First-principles data

PtNi3 (space group I4/mmm), (100) surface, 5.4 Å film / HSEsol (remark: doubtful: it includes the strain energy of another functional's geometry) / surface energy 1.9 J/m²
intermetallic MgTaRh2(110) surface (space group P4/mmm, No. 123), t_film = 8.6 Å / PBEsol+SOC / surface energy 2.0 J/m²